First-principles data

uncovered (111) face of iridium, surface Ir atom (bonded to 9 Ir, and to Sn of the adsorbate; 0.1 Å above the adsorbate-free surface's top heavy atom) beside reacted SnCl4 (split into Cl3Sn (on Ir) and Cl (on Ir)), coverage 0.98 per nm² by RPBE ΔSCF on r2SCAN+rVV10 geometries (remark: its lab check passed, but had no case like this; other products may be lower) → binding energy Eb of the iridium 4f7/2 level with respect to the Fermi energy after calibration to one experimental line 60.31 eV, Ir 4f7/2 core-level shift with respect to the substrate line -0.50 eV